DFT results

HSE06 run on monoclinic dysprosium(III) oxide [C2/m, #12] (remark: 4f levels left out) finished: calculated lowest direct bandgap = 5.77 eV [expt.: Dy2O3 (Ia-3): band gap 5.0 eV]
G0W0 with spin-orbit coupling run on GaZnON [R3m, #160] finished: calculated bandgap = 2.84 eV
r2SCAN run on Ni8Pt [I4/mmm], (301) surface finished: work function φ = 4.91 eV
r2SCAN run on FeCoSi2 [P21], (210) surface finished: E_surf = 2.22 J m⁻²
the Boltzmann equation for a metal (on r2SCAN's electron-phonon coupling, with PBEsol's spin-orbit correction) run on Hf3GaN (hafnium gallium nitride) [Cmcm, #63], spin-orbit: if heavy finished: phonon-limited electrical resistivity at 300 K (r2SCAN, including any spin-orbit correction) = 32.69 uOhm cm, electrical resistivity due to phonon scattering at 300 K in the direction of highest conductivity (r²SCAN plus any spin-orbit coupling correction) = 16.93 uOhm cm, ratio of worst-direction to best-direction resistivity in r2SCAN, after any SOC correction = 5.36, electron MFP at 300 K (r²SCAN, incl. SOC correction if any) = 4.8 nm, Drude relaxation time at 300 K (r2SCAN, with any spin-orbit correction) = 9.3 fs, ρ(300 K) for 8 nm × 8 nm wire (r2SCAN, SOC-corrected where applicable) = 22.9 uOhm cm
r2SCAN run on AgLiK2TeSe [P4/nmm, #129] finished: bulk elastic modulus = 26 GPa
HSE06 run on ZnCo2O4 [Fd-3m], temperature: 300 finished: largest eigenvalue of the κl tensor at 300 K (HSE06 + BTE) = 65.30 W m-1 K-1, average isotopically pure lattice thermal conductivity at 300 K (BTE, HSE06) = 68.34 W m-1 K-1, proportion of heat-carrying phonon scattering due to 4-phonon interactions at 300 K (Peierls-Boltzmann equation, HSE06 hybrid functional) = 3.7 %, thermal-conductivity-weighted median phonon mean free path at 300 K from HSE06 BTE calculations = 235.7 nm, lattice thermal conductivity along the a axis at 300 K from the Boltzmann transport equation with HSE06 = 65.30 W m-1 K-1, lattice contribution to the thermal conductivity along b at 300 K (Boltzmann transport, HSE06 hybrid functional) = 65.30 W m-1 K-1
r2SCAN run on ZnHf2Ge2As2 [P-4m2, #115] finished: modulus of rigidity = 71 GPa, Young modulus = 174 GPa
r2SCAN run on Fe3Ni [P4/mmm], (103) surface finished: E_surf = 2.55 J m⁻²
a calculation of effective masses (r2SCAN on HSE06's structure, without spin-orbit coupling) run on GaLi2GeO3N [Ama2, #40] finished: electron DOS mass = 0.37 m₀, hole density-of-states effective mass = 4.26 m₀, mean hole effective mass mh* = 3.09 m₀, minimum energy separation to the next conduction band for states near the CBM = 2.78 eV, minimum directional electron effective mass = 0.35 m₀, largest principal value of the conduction-band effective mass tensor = 0.40 m₀
a model fitted to full electron-phonon transport (PBEsol, on bands fitted to HSE06's) run on WMoS4 [Pmma], carriers: holes finished: peak directionally averaged thermoelectric power factor for holes, predicted by a model fit to full matrix elements = 0.7 μW/(cm K²)
r2SCAN run on Fe4CoGa2 intermetallic [R-3m, #166], (10-14) surface plane finished: E_surf = 1.98 J m⁻²